Within r²SCAN, tetragonal AsFePd5 (P4/mmm, tetragonal) is found to have a d ln M/d ln V of 0.14 and a K of 172 GPa.
Within r²SCAN, trigonal MgSc3Zn8 (P3m1, trigonal) is found to have an Im ε_inter at ħω = 0.5 eV of 103, an Im ε_inter at ħω = 0.75 eV of 57, an Im ε_inter at ħω = 1 eV of 45, an Im ε_inter at ħω = 1.25 eV of 37, an Im ε_inter at ħω = 1.5 eV of 33 and an Im ε_inter at ħω = 2 eV of 19.
Within r²SCAN, tetragonal AlNi5Sb (P4/mmm, tetragonal) is found to have a R at λ = 450 nm of 54 %, a R at λ = 550 nm of 65 %, a R at λ = 633 nm of 68 % and a R at λ = 650 nm of 69 %.
hexagonal TlCu(CO3)(OH) (P6_3/m, hexagonal) was studied in r2SCAN+U+rVV10, where its number of electrons in occupied 1s states per H atom equals 0.3, its occupied H 1s band center relative to the valence band maximum equals -6.70 eV, its number of electrons in occupied 2p states per C atom equals 1.4, its occupied C 2p band center relative to the valence band maximum equals -6.54 eV, its number of electrons in occupied 2p states per O atom equals 4.9 and its occupied O 2p band center relative to the valence band maximum equals -3.90 eV.